{"formula": "a-SiO2 with a surface OH coverage of 4.1 per nm²", "case": "reaction O-H* + MoO2Cl2 → O-MoO2Cl* + HCl at a full inhibitor layer of tris(dimethylamino)(methyl)silane (bound by SiMe(NMe2)3 + H* → SiC5H15N2* + C2H7N; 1.4 per nm²), less one molecule per cell,, cell footprint 1.45 nm², gas pressure set to 10 Pa", "xc": "transition-state theory on optB88-vdW//r²SCAN+rVV10", "remark": "not checked against measurements; one patch of a glass that a learned potential made; the slab has a lower form; with estimated vibrations", "Arrhenius activation energy of the reaction from the adsorbed state at 400 °C [eV]": 0.72, "log10 of the rate constant from the adsorbed state in s⁻¹ at 400 °C": 7.8, "decadic logarithm of the reverse reaction rate constant, k in s⁻¹, at 400 °C": 8.5, "kB T² d ln k_des/dT for the gaseous product at 400 °C [eV]": 0.58, "log10 k_des (k_des in s⁻¹) for the gaseous product at 400 °C": 11.7, "decadic logarithm of the reaction probability per incident molecule at 400 °C": -3.8}
{"formula": "a-Si3N4 slab terminated by NH2 (4.3 nm⁻²) and NH (4.3 nm⁻²)", "case": "reaction RuCpEt(CO)2 → RuC9H10O2* (in which the surface's Si-N bond parts; RuCpEt(CO)2 = dicarbonyl(cyclopentadienyl)(ethyl)ruthenium) at a full inhibitor layer of acetic acid (bound by AcOH + NH2* → C2H3O2* + NH3; 4.3 per nm²), cell footprint 1.16 nm², gas pressure set to 10 Pa", "xc": "transition-state theory on rev-vdW-DF2//r²SCAN+rVV10", "remark": "not checked against measurements; its edge-sharing tetrahedra may be unusually reactive; one patch of a glass that a learned potential made; the slab has a lower form; with estimated vibrations", "Arrhenius activation energy of the reaction from the adsorbed state at 250 °C [eV]": 1.71, "log10 of the rate constant from the adsorbed state in s⁻¹ at 250 °C": -6.1, "decadic logarithm of the reverse reaction rate constant, k in s⁻¹, at 250 °C": -0.2, "log10 of the one-way (forward) rate per site in s⁻¹ at 250 °C, with no reverse reaction": -14.0}
{"formula": "bare (110) face of tungsten", "case": "reaction ZrCl4 → ZrCl3* + Cl* at a full inhibitor layer of (dimethylamino)trimethylsilane (bound by SiMe3(NMe2) → SiC5H14N* + ½ H2; 2.0 per nm²), cell footprint 1.48 nm², gas pressure set to 10 Pa", "xc": "transition-state theory on r²SCAN+rVV10", "remark": "not checked against measurements; a higher saddle may lie on the way; an unconfirmed saddle; the inhibitors move aside, over an unknown barrier; with estimated vibrations", "Arrhenius activation energy of the reaction from the adsorbed state at 250 °C [eV]": 0.28, "base-10 logarithm of the Arrhenius A factor for reaction from the adsorbed precursor state in s⁻¹ at 250 °C": 13.1, "log10 of the rate constant from the adsorbed state in s⁻¹ at 250 °C": 10.4, "decadic logarithm of the reverse reaction rate constant, k in s⁻¹, at 250 °C": 5.8, "log10 of the one-way (forward) rate per site in s⁻¹ at 250 °C, with no reverse reaction": 4.2}
{"formula": "a-Al2O3 with a surface OH coverage of 7.2 per nm²", "case": "reaction O-H* + Hf(NMe2)4 → O-Hf(NMe2)3* + HNMe2 (Hf(NMe2)4 = tetrakis(dimethylamido)hafnium) at a full inhibitor layer of (dimethylamino)trimethylsilane (bound by SiMe3(NMe2) + H* → SiC3H9* + C2H7N; 2.7 per nm²), less one molecule per cell,, cell footprint 1.11 nm², gas pressure set to 10 Pa", "xc": "transition-state theory on HSE06-D3(BJ)//r²SCAN+rVV10", "remark": "not checked against measurements; one patch of a glass that a learned potential made; the slab has a lower form; with estimated vibrations", "Arrhenius activation energy of the reaction from the adsorbed state at 250 °C [eV]": 0.30, "log10 of the rate constant from the adsorbed state in s⁻¹ at 250 °C": 5.7, "decadic logarithm of the reverse reaction rate constant, k in s⁻¹, at 250 °C": 6.6, "decadic logarithm of the reaction probability per incident molecule at 250 °C": -3.4}
{"formula": "a-HfO2 with a surface OH coverage of 6.7 per nm²", "case": "reaction C6H5S* + H2O → PhSH + OH* at a full inhibitor layer of benzenethiol (bound by PhSH + OH* → C6H5S* + H2O; 4.2 per nm²), cell footprint 1.19 nm², gas pressure set to 10 Pa", "xc": "transition-state theory on HSE06-D3(BJ)//r²SCAN+rVV10", "remark": "r2SCAN+rVV10 missed its lab check on layers' densities and losses; a higher saddle may lie on the way; an unconfirmed saddle; one patch of a glass that a learned potential made; the top comes before the co-reactant splits; with estimated vibrations", "Arrhenius activation energy of the reaction from the adsorbed state at 250 °C [eV]": 1.35, "log10 of the rate constant from the adsorbed state in s⁻¹ at 250 °C": 2.3, "decadic logarithm of the reverse reaction rate constant, k in s⁻¹, at 250 °C": 5.2, "decadic logarithm of the reaction probability per incident molecule at 250 °C": -5.7}